First-principles data

[Stillinger-Weber (force field)] ordered Cd₀.₅Hg₀.₅S (space group P4̄m2, #115), +4.5% shear strain between [110] and [001]: lowest zone-centre optic mode frequency (negative when imaginary) = 102.2 1/cm